1. ordered Sn0.5Si0.5Se2 [I-4, No. 82]: DD-r2SCANH calculated min. direct gap 3.008 eV